Calculated properties

With GGA-PBEsol, we obtain for ordered Ge1.5Sn1.5C in R3m a calculated energy band gap of 0.00 eV. With r²SCAN, we obtain for SnCoMg2 in P6_3/mmc (uniaxial strain ε = -2% along [11-20]) a lowest zone-center optical phonon frequency (negative if imaginary) of 83.76 cm⁻¹.